Computed values

formula; case; method; remark; quadrupole coupling eQVzz/h of ³³S [MHz]; net spin on the atom (in its Voronoi cell) [electrons]
Si; S substitutional next to a Sb substitutional (S_Si–Sb_Si), charge 0, spin 1/2, about C3v symmetry, nucleus: S with 3 Si at 2.31 Å, part of the defect, 2.31 Å from the atom with the most spin; DD-PBE0 on HSE06 geometries; the cell is far too small for this state; 26.9; 0.032